Calculated properties

Co1 Se3 V1 (Ama2) | r2SCAN+rVV10 | closest Co–Se contact distance: 2.29 Å | closest V–Se contact distance: 2.41 Å
NiAs-type TiSb | r2SCAN | closest Ti–Sb contact distance: 2.81 Å